DFT results

According to r²SCAN+rVV10, KSn2Se4 (Cm) has a V_zz(K) of -1.78 ×10²¹ V/m², a η_Q(K) of 0.83, a magnitude of C_Q(K) of 2.60 MHz and a frequency of the uppermost K NQR line of 1.44 MHz.

According to HSE06 hybrid DFT, ordered NiSn0.5Ge0.5 (P-6m2, No. 187) has a theoretical E_g of 0.0 eV.

According to r²SCAN+rVV10, Rb3Os2Br9 (P63/mmc) has an atomic volume of 30 Å3/atom.

According to r2SCAN meta-GGA, Mg2ZrNi (P4mm, No. 99) has a mean Mg Bader volume of 12.0 Å³, a mean Zr Bader volume of 25.5 Å³ and a mean Ni Bader volume of 26.0 Å³.

At the r2SCAN meta-GGA level, RbH2PO3Se (Cm, No. 8) shows a splitting of the top two valence bands of 0.00 eV.

According to r2SCAN meta-GGA, Ti3PtZn2 (P4mm, No. 99) has a formation energy of -0.5 eV atom⁻¹.

According to r2SCAN meta-GGA, V5WCr4 (P4/mmm, No. 123) has an electronic density of states at the Fermi level N(E_F) of 0.90 per eV per atom.

At the r2SCAN meta-GGA level, Sc3Pd2Si4 (C2/m, No. 12) shows an interband part of Im ε(ω) at a photon energy of 0.5 eV of 51, an interband part of Im ε(ω) at a photon energy of 0.75 eV of 34, an interband part of Im ε(ω) at a photon energy of 1 eV of 28, an interband part of Im ε(ω) at a photon energy of 1.25 eV of 24, an interband part of Im ε(ω) at a photon energy of 1.5 eV of 21 and an interband part of Im ε(ω) at a photon energy of 2 eV of 20.

According to r²SCAN+rVV10, BaAg3Bi2 (C2/m, No. 12) has an electronic density of states at the Fermi level N(E_F) of 0.28 per eV per atom.

According to r2SCAN meta-GGA, AuZn3 (Pm-3n, No. 223) has an electronic density of states N(E_F) with SO coupling of 0.24 per eV per atom.

According to r2SCAN meta-GGA, SrMn2C2 (I4/mmm, No. 139) has a Re(ε) at 633 nm of 2.5 and an imaginary part of the dielectric function at 633 nm of 12.

At the r2SCAN meta-GGA level, ZrRhCuAl (F-43m) shows an elastic constant C11 of 206 GPa, an elastic constant C12 of 142 GPa and an elastic constant C44 of 34.4 GPa.

At the r2SCAN meta-GGA level, Ti3PdPt2 (Cmmm, No. 65) shows a magnetic moment of 0.0 μB per atom.

According to r²SCAN+rVV10, C14H14N2S3 (P-1, No. 2) has an elastic constant C11 of 18.3 GPa, an elastic constant C12 of 12.6 GPa, an elastic constant C13 of 6.6 GPa, an elastic constant C22 of 24.7 GPa, an elastic constant C23 of 7.2 GPa and an elastic constant C33 of 18.9 GPa.

At the r2SCAN meta-GGA level, Y3PdZn3 (Imm2, No. 44) shows a mean Y Bader volume of 18.0 Å³, a mean Pd Bader volume of 25.6 Å³ and a mean Zn Bader volume of 24.9 Å³.

According to r²SCAN shifted to the HSE06 gap, Gd(BF4)3 (P6_3/m, No. 176) has a refractive index for 589 nm light polarised normal to the c axis of 1.36 and a refractive index n_c at 589 nm of 1.37.